Computed values

compound, symmetry, system, theory, remark, work function [eV]
triclinic Ni₂SeTe₂, #2, "(001) face, thickness t = 14.9 Å", r²SCAN, -, 4.79
NbFe₄B₂, -, "thin film exposing the (100) face, about 8 Å thick, orientation given in the ordered crystal's axes, with cobalt in place of the outermost iron", HSE, doubtful, 4.46
tetragonal CoPtCu, #107, "(100) face, thickness t = 6.7 Å", LDA, -, 5.09
monoclinic Au₆Ag₅Ge, #12, "(010) face, thickness t = 13.0 Å", GGA-PBEsol, -, 4.69